PBEsol run on Cd3Zn3S2Se4 (space group Pm), -0.8% biaxial strain in the (001) plane finished: electron band mass = 0.09 m_e
LAK run on Ag2CuPO4 (space group No. 1), +1.6% uniaxial strain parallel to [001] finished: electron band mass = 0.86 m_e
r2SCAN run on MgHgZnTe3 (space group No. 44), sheared by +1.8% between the [010] and [001] axes finished: electron band mass = 0.10 m_e
rSCAN run on h-BN (space group No. 194), uniaxially strained by -3.6% along [1-100], zero transverse strain finished: electron band mass = 0.55 m_e
HSE06 run on SrSbS4 (space group P-1) finished: electron band mass = 0.45 m_e
HSE06+D3 run on N (space group No. 71) finished: electron band mass = 2.14 m_e
HSE06 run on chalcopyrite CuAlS2 (space group No. 122), under biaxial strain of +0.5% in the (001) plane finished: electron band mass = 0.30 m_e; vs observed: unstrained CuAlS2 (I-42d): electron mass 0.12 m_e (single crystal, exciton reflectivity analysis)
HLE17 run on MgZnPbMnO6 (space group No. 146) finished: electron band mass = 1.75 m_e